Simulation summary

| formula | space group | case | theory | remark | result | measured |
|---|---|---|---|---|---|---|
| CdZnTe2 | R3m | -1% biaxial strain in the (0001) plane | DFT-PBE | - | ε_⊥ (normal to the (0001) plane) 0.689 % | - |
| Pt3Se4Te4Ti | P3m1 | - | DFT-r2SCAN | - | calculated band gap E_g 0.0 eV | - |
| HfZrSi2O8 | I-4m2 | +1% uniaxial strain along [001] | DFT-PBE | - | a-axis lattice constant 6.640 angstrom; c 6.077 angstrom; crystallographic density D_x 5.626 g cm⁻³; nearest-neighbor distance averaged over all atoms 1.725 angstrom; minimum first-shell distance around Hf 2.136 angstrom; longest center-to-vertex distance in the Hf coordination polyhedron 2.291 angstrom | - |
| BiSbTe3 | - | two-dimensional structure, strained +1.5% along both in-plane axes | WC | - | effective mass of electrons 0.09 mₑ | - |
| C2Fe3Ga2Nb3 | P-4m2 | - | MACE-MPA-0 (machine-learned potential) | - | shear modulus (VRH average) 70.86 GPa; Hill Young's modulus E_H 189.2 GPa; C11 321.1 GPa; C12 116.1 GPa; C13 131.1 GPa; C33 326.0 GPa | - |
| Sn2SiGeO8 | Pmmm | - | DFT-r2SCAN | - | crystallographic density D_x 6.216 g cm⁻³; nearest-neighbor distance averaged over all atoms 1.876 angstrom; a-axis lattice constant 5.993 angstrom; cell parameter along the b axis 6.404 angstrom; c 6.489 angstrom | - |
| CoFe3Ni2 | C2/m | +3% (001) biaxial strain | DFT-PBE | - | density of electronic states g(E) within roughly 0.4 eV on either side of the Fermi level 0.965 states/eV per atom; spin polarisation near the Fermi level -47.03 %; largest atomic spin magnetic moment 2.685 Bohr magnetons; E_strain 12.73 meV per atom; average in-plane normal stress (+ tensile, − compressive) 5.323 GPa | - |
| Fe3Mn | P4/mmm | - | DFT (LDA) | - | crystallographic density D_x 8.913 g cm⁻³; nearest-neighbor distance averaged over all atoms 2.377 angstrom; a-axis lattice constant 2.734 angstrom; c 5.545 angstrom; d_min(Fe–any atom) 2.376 angstrom | - |
| ordered GaSe0.625S0.375 | P3m1 | -4.5% (0001) biaxial strain | PBE+D3(BJ) | - | average in-plane normal stress (+ tensile, − compressive) -6.445 GPa | - |
| ordered Ta0.25Nb0.75N | Pmm2 | - | MACE-MPA-0 (machine-learned potential) | without LO-TO splitting | highest-frequency Γ mode without LO–TO splitting 516 cm-1 | - |
| AsBr2KSr2 | P-6m2 | - | SCAN | - | effective mass of electrons 0.28 mₑ | - |
| InN4ScY2 | C2/m | uniaxial strain ∥ [001]: -1.2% | r2SCAN0 | - | calculated band gap E_g 3.0 eV | - |
| CuIr | R-3m | C2/m starting geometry | PET-OMat-S (machine-learned potential) | - | formation energy 0.1 eV per atom | - |
| CdCo4MgO6 | P3m1 | - | CHGNet 0.3.0 (machine-learned potential) | - | min. optical phonon freq. at Γ (imag. as negative) 31.01 cm-1 | - |
| O2Ti | Pnma | - | DFT-PBEsol | - | static dielectric constant κ 13 | O2Ti (rutile, P42/mnm): static permittivity 85 (ceramic) |
| Ga3InN3Sb | P3m1 | -1.6% (0001) biaxial strain | rVV10 | - | cell volume per atom 16 A^3/atom | - |